First-principles data

diamond cubic Si (Fd-3m), C on Si's site next to Zn on Si's site, charge 0, spin 1, about C3v symmetry, nucleus: Zn with 1 C at 2.08 Å and 3 Si at 2.55 to 2.56 Å, part of the defect, 2.55 Å from the atom with the most spin by PBEsol on HSE06 geometries -> C<sub>Q</sub>(⁶⁷Zn) -28.4 MHz, atomic spin population (Voronoi partitioning) 0.171 electrons
wurtzite ZnO (P63mc), vacancy of Zn, charge -1, spin 1/2, about Cs symmetry, nucleus: Zn with 4 O at 1.89 to 2.02 Å, 5.18 Å from the atom with the most spin, mean of 2 alike by HSE06 -> C<sub>Q</sub>(⁶⁷Zn) -17.3 MHz, asymmetry parameter η 0.28, atomic spin population (Voronoi partitioning) 0.001 electrons, d contribution to the site's PAW-sphere spin magnetisation 0.001 electrons
IGZO (P2/m, #10), complex formed by an interstitial H atom and an interstitial F atom, Ga and Zn ordered in rows, charge +1, spin 1/2, about C1 symmetry, nucleus: Zn with 4 O at 1.96 to 2.02 Å, 2.02 Å from the atom with the most spin by PBEsol on HSE06 geometries (remark: a lower, rearranged state exists) -> C<sub>Q</sub>(⁶⁷Zn) 12.6 MHz, atomic spin population (Voronoi partitioning) 0.012 electrons